Calculated properties

aqueous reaction of water with the SiCN model cluster SiF$_3$-N(CH$_3$)$_2$ that breaks the Si–N bond, 3 further explicit waters, in pure water, an alternative to the lowest path found, associative path
functional: DLPNO-CCSD(T)/CBS//B3LYP-D4 plus ωB97M-V/SMD solvation
remark: this method missed its lab check; a structure keeps a stray imaginary mode; ωB97M-V's Si-N barriers are far below those from measured etch rates
Gibbs energy barrier at 25 °C (largest rise from the reactants or any minimum reached first): 57.4 kJ/mol

Hf on Ga's site with added H near the interface of amorphous Al2O3 on β-Ga2O3(-201), 2.3 Å into the β-Ga2O3 from interface 1
functional: HSE06
remark: one site in one model; its depth differs with its charge
net spin moment (charge state +2): 0.00 μB

trimethylsilylated α-cristobalite SiO$_2$(101) (2.4 OSiMe3/nm², 2.4 OH/nm²), surface C atom (bonded to 3 H, and to Si of the adsorbate; 2.0 Å below the adsorbate-free surface's top heavy atom) beside reacted SiF2 (turned into CH3F2Si (with CH3 from the slab, on Si)), coverage 0.61 per nm²
functional: r²SCAN on r²SCAN+rVV10 geometries
remark: one of several forms of this termination; other products may be lower
Bader charge of C (ground state): -0.79 e
Bader charge of C (with the core hole, counting its charge): -1.46 e

homogeneous gas-phase protolytic reaction between HfCl$_3$F and HF producing HfCl$_2$F$_2$ and HCl
functional: transition-state theory with Eckart tunneling on ωB97M-V//ωB97X-D3(BJ)
remark: this method missed its lab check on rates
log10 of the reaction probability per collision (100 °C, high-pressure limit): -3.2
log10 of the reaction probability per collision (200 °C, high-pressure limit): -3.4
log10 of the reaction probability per collision (300 °C, high-pressure limit): -3.4
log10 of the reaction probability per collision (400 °C, high-pressure limit): -3.5

wurtzite ZnO (space group P6$_3$mc), Sn$_{Zn}$–H$_{i}$ complex, net spin 0 μB at charge +3 and 1 μB at charge +2, in a metastable form at charge +3
functional: HSE06
remark: one charge is never the lowest (negative U); the pair isn't bound at some charges; one vibration describes it poorly; such barriers missed their lab check, and real ones can be far lower
classical capture barrier from the configuration-coordinate curves (hole capture at charge +2): 0.12 eV

Al1 N1 Ti2 (space group P6$_3$/mmc), silver diffusing interstitially
functional: r²SCAN
magnetic moment of Ag (at the transition state): 0 μB
relaxation volume (at the transition state): 15.7 Å³
shortest Ag-Al distance (at the transition state): 2.27 Å
shortest Ag-Ti distance (at the transition state): 2.58 Å

ordered Hf$_{0.5}$Zr$_{0.5}$O$_2$ (space group P$\bar{1}$), Be$_{Hf}$ defect, an ordered alloy
functional: DD-RSH-CAM
transition level above valence band (+2/+1): 1.85 eV
transition level below conduction band (+2/+1): 4.67 eV

Pca2_1 HfO$_2$ (011) slab in vacuum (8 cation layers), polar axis c, with 1 × (O replaced by 2 F) on each face per 37 Å² cell
functional: r²SCAN+rVV10
remark: not checked against measurements; includes the effect of the field from its faces' net charge; the bare film is only metastable; it may have no barrier to the lower form; only metastable
energy change from the bare film (per O replaced by 2 F, taking up HF and giving off H2O, negative if favorable): -3.103 eV

H$_2$O$_2$ on the (111) surface of platinum
functional: detailed balance with unit sticking on r²SCAN+rVV10//rev-vdW-DF2
remark: the same calculation in rev-vdW-DF2 missed its lab check on binding energies; some starts fell apart, so it may be short-lived
log10 of the desorption rate constant in s⁻¹ (200 °C): 8.9
log10 of the desorption rate constant in s⁻¹ (300 °C): 10.0
log10 of the desorption rate constant in s⁻¹ (400 °C): 10.7

TiCl$_4$ adsorbed on Ti-precovered (17.9 nm⁻²) Al-terminated Al$_3$Ti(110), 1.4 nm² cell
functional: optB88-vdW//rev-vdW-DF2
remark: the same calculation in rev-vdW-DF2 missed its lab check on clean surfaces; the surface itself rearranges; the program warned about an electronic state; it may split as it lands
adsorption energy (negative if bound): -6.67 eV
change in adsorption energy from the clean surface (positive if weaker): -4.30 eV

AlSb (F-43m) with Cd replacing 3.12% of the Al atoms (5.4×10²⁰ cm⁻³), periodic array of neutral dopants, at the undoped r2SCAN+rVV10 lattice, no spin-orbit coupling
functional: LAK on r²SCAN geometries
remark: not checked against measurements
Fermi level below the valence band edge: 0.160 eV
Fermi level below the conduction band edge: 1.730 eV

reaction AlH(CH3)2* → Al(CH3)2* + H* on Al-terminated γ-TiAl(110) precovered with 17.5 F per nm², 1.37 nm² cell
functional: harmonic transition-state theory on optB88-vdW//rev-vdW-DF2
remark: the same calculation in rev-vdW-DF2 missed its lab check on clean surfaces' barriers; the surface itself rearranges; an adsorbed state may be short-lived; it may split as it lands; the layer has a lower arrangement that the search missed; the barrier may be too high, as the path starts above the reactants' lowest state; the layer rearranges into a higher form than its reference, and a lower one may exist; the search may have missed a lower arrangement of the layer; may include a further rebuilding of the surface
log10 of the forward rate constant in s⁻¹ (200 °C): 1.3
log10 of the forward rate constant in s⁻¹ (300 °C): 3.3
log10 of the forward rate constant in s⁻¹ (400 °C): 4.7

initially unpassivated silver (100) surface with oxygen adsorbed to an areal density of 9.0 atoms/nm², 1.33 nm² cell
functional: r²SCAN+rVV10
remark: a rebuilt layer, which a real surface needn't reach; from a provisional projection
mean O-Ag ICOHP (added O bonded to 5 Ag, with at least one of those over 0.6 Å above it): -1.38 eV
mean O-Ag bond order ICOBI (added O bonded to 5 Ag, with at least one of those over 0.6 Å above it): 0.21

MoOF$_4$* dissociation to MoOF$_3$* + F* on O/Mo(110) with 10.7 O atoms/nm², 1.12 nm² cell
functional: harmonic transition-state theory on rev-vdW-DF2
remark: this method missed its lab check on clean surfaces' barriers; the layer has a lower arrangement that the search missed; the layer rearranges into a higher form than its reference, and a lower one may exist
log10 of the reaction probability per collision from the gas (300 °C, if the layer doesn't block it): 0.0

post-reaction complex of the silylation ReCl$_5$ + Si$_2$H$_6$ → Re(SiH$_3$)Cl$_4$ + SiH$_3$Cl in the gas phase, triplet
functional: ωB97X-V
Re-Cl distance (bond that the reaction breaks): 3.95 Å
Re-Cl Mayer bond order (bond that the reaction breaks): 0.00
Si-Si distance (bond that the reaction breaks): 3.68 Å
Si-Si Mayer bond order (bond that the reaction breaks): 0.00
Re-Si distance (bond that the reaction forms): 2.35 Å
Re-Si Mayer bond order (bond that the reaction forms): 1.11

amorphous In-Zn mixed oxide with a molar In-to-Zn ratio of 5:1, O atom (bonded to 3 In; 3.52 Å from the defect) at an O vacancy holding one H (charge +1; as H on metal; the missing O was bonded to 3 In; nearest metals In at 2.0 Å, In at 2.0 Å, In at 2.2 Å, Zn at 3.3 Å and In at 3.6 Å)
functional: r²SCAN
remark: not checked against measurements; a learned potential made the glass; without the cell's charged background, about 0.2 eV higher per unit of positive charge; with the core hole its sign may differ
initial-state O 1s binding-energy shift (relative to its element's mean in the defect-free film): 0.01 eV
initial-state O 1s binding-energy shift (relative to the same atom without the defect): 0.07 eV

substitutional F on the O site in amorphous Ga-Zn-O (Ga:Zn = 5:1), at an O site originally bonded to Ga at 1.79 Å, Ga at 1.88 Å, Ga at 1.91 Å
functional: DD-PBE0
remark: a learned potential made the glass; not checked against measurements; one site in one model; it settled at another place or with other bonds
Fermi level, counted upwards from the conduction band minimum, at which the ion takes two electrons and parts into a neutral O vacancy and a distant ion (charge +1): -1.03 eV

zinc-blende GaP, Mg$_{Ga}$–V$_{P}$ complex, charge -1, spin 1/2, about Cs symmetry, nucleus: Ga with 4 P at 2.36 to 2.37 Å, 3.98 Å from the atom with the most spin
functional: DD-PBE0 on HSE06 geometries
net spin on the atom (in its Voronoi cell): 0.016 electrons

hexagonal La$_2$O$_3$, Ni$_{La}$ defect, net spin 3 μB at charge 0 and 2 μB at charge -1
functional: HISS
remark: such values missed their lab check
relaxation energy (charge 0, from the geometry of charge -1): 1.45 eV
Huang Rhys factor (charge 0, from the geometry of charge -1): 30
effective phonon energy (charge 0, along the 0/-1 configuration coordinate): 45 meV
relaxation energy (charge -1, from the geometry of charge 0): 1.48 eV
Huang Rhys factor (charge -1, from the geometry of charge 0): 34
effective phonon energy (charge -1, along the 0/-1 configuration coordinate): 40 meV

second transition state in the aqueous oxidation of the Si-H bond of Si(SiH3)F2-H (a cluster model of silicon) by H2O2 with NH3, 3 further explicit waters, etchant at 1 mol/L, its parts already together, multistep oxidation; at this point: H-O forms, Si-H breaks, O-O breaks and H transfer
functional: ωB97M-V/SMD//B3LYP-D4
remark: probably too high, as this functional overestimates saddles with a long O-O bond
Si-H Wiberg bond order (bond to the leaving group): 0.48
intrinsic atomic orbital charge on the central Si: 1.44 e
intrinsic atomic orbital charge on the leaving H: -0.14 e

carbon on the oxygen site near the interface of a-HfO$_2$ on a-InGaZnO$_4$, 0.9 Å into the amorphous InGaZnO4 from interface 1
functional: TASK
remark: one site in one model; one charge is only metastable; includes a wider rearrangement of the stack; the same calculation in HSE06 missed its lab check
transition level above valence band of amorphous InGaZnO4 (+4/+3): 3.73 eV
transition level above valence band of amorphous InGaZnO4 (+2/+1): 3.56 eV

InGaZnO4 (space group P2/m), vacancy of In next to interstitial H, with its cations ordered, on the In site with 6 O neighbours at a mean 2.19 Å, net spin 2 μB at charge +2 and 1 μB at charge +1
functional: r²SCAN
remark: the same atoms are lower as another defect; one vibration describes it poorly; one charge would lose its carrier to a band; from an extrapolated curve; such values missed their lab check
Huang Rhys factor (charge +2, from the geometry of charge +1): 42

Ba(C$_2$H$_5$O$_7$P$_2$)(H$_2$O)$_6$⁻ (aq), distorted dodecahedral, singlet, ligand bound by 2 phosphoryl O, protonated at alcohol O and phosphoryl O; ligand, in any protonation state: 1-hydroxyethane-1,1-diphosphonate
functional: B3LYP-D4/C-PCM with no outer waters
highest harmonic wavenumber: 3851 cm-1

short-circuited Pd(111)/ZrO$_2$(001)/Pd(111) capacitor with a polar Pca2_1 film, 8 cation planes thick, fcc Pd strained to fit the film, abrupt single-domain model, polarization counted from cubic fluorite
functional: PBEsol in Quantum ESPRESSO on r²SCAN+rVV10 geometries
remark: the same calculation in HSE06 missed its lab check; the electrode is strained by up to 5.9%
electron barrier (interface that the polarization points away from): 1.88 eV
electron barrier (interface that the polarization points toward): 2.53 eV
hole barrier (interface that the polarization points away from): 1.96 eV
hole barrier (interface that the polarization points toward): 1.31 eV

single absorbed water molecule (intact H₂O or 2 OH) in bulk amorphous Ga-Zn oxide, Ga:Zn = 1:1, mean over sites beside voids, Fermi level at the conduction band minimum, against water vapour
functional: HSE06 (relaxed in HSE06)
remark: a learned potential made the glass; not checked against measurements, and a related check on crystals missed; without dispersion
formation energy (charge 0, as two hydroxyls): -0.69 eV
formation energy (charge 0, as a whole molecule): -0.34 eV

6-cation-layer free-standing (100) slab of α-PbO$_2$-structured GeO$_2$ (Pbcn), indexed on a 4.3 × 5.3 × 4.8 Å cell, with 1 HF taken up on each face per 25 Å² cell
functional: PBEsol on r²SCAN+rVV10 geometries
remark: not checked against measurements
surface energy (mean of both faces, relative to the crystal and free HF at 0 K): 0.33 J/m²
energy relative to the bulk rutile (P42/mnm) phase and free HF at 0 K: 184.6 meV per cation
energy of the crystal that it was cut from relative to the bulk rutile (P42/mnm) phase: 98.0 meV per cation
energy change from the bare film (per HF taken up, negative if favorable): -2.069 eV

monoclinic ZrO2 (space group P21/c), C on O's site next to Ta on Zr's site, charge 0, spin 1/2, on the O site with 4 Zr at a mean 2.21 Å, about C1 symmetry, nucleus: Ta with 6 O at 1.95 to 2.28 Å and 1 C at 2.04 Å, part of the defect, 2.04 Å from the atom with the most spin
functional: HSE06
remark: transition-metal guests' couplings missed their lab check; this charge is never the stable one; the PAW potential made test molecules' isotropic parts too large; the isotropic part lacks core polarization; in a test radical the isotropic part was over 25% off the all-electron value
principal ¹⁸¹Ta hyperfine value (smallest in size): -57.8 MHz
principal ¹⁸¹Ta hyperfine value (middle in size): -65.1 MHz
principal ¹⁸¹Ta hyperfine value (largest in size): -70.3 MHz

In$_2$O$_3$ with an amorphous structure, In atom (bonded to 4 O and 1 H; to 5 O without the defect; 2.08 Å from the defect) at an O vacancy holding one H (charge +1; as H on metal; the missing O was bonded to 4 In; nearest metals In at 2.2 Å, In at 2.3 Å, In at 2.3 Å, In at 2.6 Å and In at 3.9 Å)
functional: LAK on r²SCAN geometries
remark: such values missed their lab check, which had only other elements; a learned potential made the glass
quadrupole coupling C_Q of ¹¹⁵In: -246 MHz

gas-phase dissociation Ti(OMe)3(OSiMe3) → Ti(OMe)2(OSiMe3) + OCH3
functional: ωB97M-V//ωB97X-D3(BJ)
remark: not checked against measurements
bond dissociation energy at 0 K: 3.88 eV

O vacancy in the near-interface region of SiO$_2$ on polar-face 4H-SiC, 5.6 Å into the amorphous SiO2 from interface 2, the C face, (000-1), of 4H-SiC against SiO2, total charge 0, reaction: Si-Si + a free H atom → Si• + H-Si, or a bridge of H
functional: HISS + transition-state theory with a kT/h prefactor
remark: one path at one site in one model; not checked against measurements
log10 of the zero-point-corrected forward rate per second (at 125 °C): 10.7
log10 of the zero-point-corrected forward rate per second (at 400 °C): 11.9
log10 of the zero-point-corrected reverse rate per second (at 125 °C): -1.3
log10 of the zero-point-corrected reverse rate per second (at 400 °C): 4.7

bare Ni(111), ordered monolayer of the phosphonic acid C11H26NO3P (R-PO(OH)2 → RPO3H* + ½ H2, R = 11-aminoundecyl)
functional: rev-vdW-DF2
remark: this kind of calculation missed its lab check
packing density with the lowest energy per molecule (out of 3.21, 3.85 and 4.81): 4.81 molecules/nm²

reaction of Ge(SiH$_3$)$_2$(OH)–SiH$_3$ (model compound for SiGe) with HF and the H$_3$O⁺ ion that cleaves the Ge–Si linkage in water, 3 further explicit waters, etchant at 1 mol/L, its parts already together, direct path with no adduct
functional: ωB97M-V/SMD//B3LYP-D4
remark: this method missed its lab check
Gibbs energy of the reactant complex relative to the separated reactants (25 °C): 9.9 kJ/mol
Gibbs energy of the transition state relative to the separated reactants (Ge-F forms, Ge-Si breaks and 2 H transfers, 25 °C): 162.9 kJ/mol
Gibbs energy of the product complex relative to the separated reactants (25 °C): -15.8 kJ/mol